1. LuTi2Ni4Pd5 in P4/mmm, (113) surface, spin-restricted: r²SCAN surface energy γ 1.94 J/m²
2. Ba3In2O5Cl2 in I4/mmm: the study of doping limits (r2SCAN, against HSE06's band edges) depth of the n-type pinning level below the bottom of the conduction band 0.09 eV, VBM-referenced Fermi energy at the hole-doping limit 0.57 eV
3. Zn4Sb2Te3 in P-4m2, (113) surface: r2SCAN+rVV10 surface energy γ 0.49 J/m²
4. MoFe3Pt4 in P4/mmm: r²SCAN cell volume per atom 14.2 A^3/atom
5. La6Ga2Ge in P-62m, (30-32) surface: r²SCAN surface energy γ 0.86 J/m²
6. pyrochlore samarium zirconate: r²SCAN cell volume per atom 13.6 A^3/atom
7. NbGe in P213: r²SCAN heat of formation -0.40 eV atom⁻¹
8. CsGaC9SbTe in Cm: r2SCAN+rVV10 cell volume per atom 19.0 A^3/atom
9. PrPtGa2 in Cmcm, (010) surface: r²SCAN E_vac − E_F 2.82 eV
10. chalcopyrite InGaAs2: r2SCAN+rVV10 cell volume per atom 25.2 A^3/atom
11. Rb3NbO4 in Pnma: r²SCAN K_0 28 GPa
12. CaMgCu2P2 in P-3m1, (10-12) surface: r2SCAN+rVV10 E_vac − E_F 3.59 eV
13. Pd3ThS4 in Pm-3n: r²SCAN calculated density 7.41 g/cm³, energy relative to competing phases -1 meV/atom, cohesive energy of the solid 4.87 eV atom⁻¹, electronic DOS g(E_F) 0.34 per eV per atom
14. MoS3 (molybdenum trisulfide) in Ama2: r2SCAN+rVV10 net magnetization 0.00 μ_B/atom
15. MnCo2Si2 in P-3m1, (11-20) surface: r²SCAN surface energy γ 1.80 J/m²
16. AcHfPS2 in Pnma, (100) surface: r2SCAN+rVV10 surface energy γ 0.81 J/m²
17. NaLi2TaO4 in C2/c: G0W0 with spin-orbit coupling calculated bandgap energy 7.31 eV
18. Rb2ZnSe2 in Ibam: the study of doping limits (r2SCAN+rVV10, against HSE06's band edges) VBM-referenced Fermi energy at the hole-doping limit -0.08 eV, depth of the n-type pinning level below the bottom of the conduction band 0.38 eV, max(n-type doping limit below CBM, p-type doping limit above VBM) 0.38 eV
19. zincblende magnesium selenide in F-43m: HSEsol calculated minimum direct band gap 3.55 eV, calculated density 3.31 g/cm³, energy relative to competing phases 32 meV/atom [experimental value: band gap = 4.05 eV (zinc blende, 300 K); MgSe (cubic): density = 4.2 g/cm³]
20. Ti2FeCo3GaGe in P3m1, neutral iron-site vacancy: r²SCAN vacancy-induced Δμ_tot 2.68 μ_B
21. PtGe2Te2I2Cl2 in P-3m1: rev-vdW-DF2 cell volume per atom 29.3 A^3/atom
22. PtTl2 in I4/mcm: r2SCAN+rVV10 K_0 85 GPa
23. Cs2SiTe3 in C2/m: GGA-PBEsol cell volume per atom 43.5 A^3/atom
24. BeAl2SiO6 in P21/c, (100) surface: r²SCAN surface energy γ 1.33 J/m²
25. AgBO2 (silver metaborate) in Cc: r²SCAN calculated minimum direct band gap 1.74 eV
26. 3R-tungsten disulfide in R3m: r2SCAN+D4 rigidity modulus 40 GPa, Young modulus 98 GPa [experimental value: WS2 (P63/mmc): Young's modulus = 302.4 GPa (monolayer)]
27. PbInTeI in C2/m: rev-vdW-DF2 calculated density 6.75 g/cm³, energy relative to competing phases 35 meV/atom
28. Ba5Ta2O9I2 in P63/mmc: r²SCAN calculated density 5.74 g/cm³, energy relative to competing phases -21 meV/atom, cohesive energy of the solid 6.09 eV atom⁻¹
29. CaNdNiTaO6 in P21: r2SCAN+U heat of formation -3.10 eV atom⁻¹
30. Tl2Sr11Zn23O36 in Pm: HSE06 calculated band gap including spin-orbit coupling 2.65 eV, calculated density 6.31 g/cm³, energy relative to competing phases 68 meV/atom
31. Sc3Rh2Pt7 in P4/mmm: r²SCAN cell volume per atom 15.5 A^3/atom
32. Fe3RuOs4 in Amm2: r²SCAN rigidity modulus 166 GPa, Young modulus 417 GPa